Simulation summary

Task: estimate the isotropic Eliashberg theory in PBEsol result for orthorhombic TiNb3 intermetallic (#63).
Answer: superconducting critical temperature Tc from the isotropic Eliashberg equations 14.4 K
Experimentally, Ti0.25Nb0.75 (alloy, Im-3m) has a superconducting temperature of 9.93 K (nominal composition, magnetic).

Q: What does isotropic Eliashberg theory in PBEsol give for NbBS (P-3m1)?
A: The superconducting critical temperature Tc from the isotropic Eliashberg equations is 0.4 K.